compound	symmetry	system	method	calculated band gap E_g [eV]	measured
AuKBr3	C2/m, monoclinic	(100) face, 16.2 Å film	hybrid DFT (HSE06)	1.11	-
PdNbTa	P4/nmm, tetragonal	(100) face, 6.5 Å film	DFT (r2SCAN)	0.00	-
OsScGe	P-62m, hexagonal	-	HSEsol	0.00	-
Pt5Cr	P4/mmm, tetragonal	(110) face, 7.7 Å film	r2SCAN+rVV10	0.00	-
SnIn2TeO8	Cmmm, orthorhombic	(010) face, 3.5 Å film	DFT (r2SCAN)	1.41	-
stannite HgCu2SiTe4	-	-	hybrid DFT (HSE06)	0.87	-
Pt3RhNb	Cmcm, orthorhombic	(001) face, 7.7 Å film	DFT-PBEsol	0.00	-
CaCsSbBr6	P312, trigonal	(11-20) face, 3.7 Å film	HISS	3.15	-
Cd4S3Se	C2/m	(010) surface, 3.9 Å film	BEEF-vdW	1.04	-
La4Mg3Ge	P4/mmm, tetragonal	-	HSE12s	0.00	-
Pd2PtY3Mg3	P-62m, hexagonal	(10-10) face, 6.3 Å film	DFT-PBEsol	0.00	-
Co3FeV4Ta4	P422, tetragonal	-	r2SCAN+rVV10	0.00	-
Ni2Y2Se	R-3m, rhombohedral	(11-20) face, 7.8 Å film	DFT-PBEsol	0.00	-
GaAlFe2K2H12	C2, monoclinic	-	DFT (r2SCAN)	1.71	-
Ag2SiSe3	P21/c	-	HISS+SOC	2.16	-
Heusler AlNi2Ti	-	-	PBEsol+DMFT	0.00	band gap = 0 eV (Heusler, a metal, no gap)
YLaO2	-	(11-20)-oriented slab, about 13 Å thick (on the ordered crystal's own axes), with Lu for the outermost La	rMS-RPBEl	0.00	-
ZrTaSi	P4/nmm	(100) surface, 9.5 Å film	DFT (r2SCAN)	0.00	-
Mg2Hf2Pt3	R-3m	-	hybrid DFT (HSE06)	0.00	-
NiPt3	Pmmm, orthorhombic	-	WC	0.00	-
CdI2-type tin diselenide	-	-	HSE06+D3(BJ)	1.31	band gap = 1.0 eV (CdI2 type (C6), indirect)
Ag2W2ZrHf	Imma, orthorhombic	-	hybrid DFT (HSE06)	0.00	-
Ga4Rh5Fe	P4/mmm, tetragonal	(110) face, 4.2 Å film	hybrid DFT (HSE06)	0.00	-
HfIrAl2	Cmcm	(010) surface, 14.3 Å film	hybrid DFT (HSE06)	0.00	-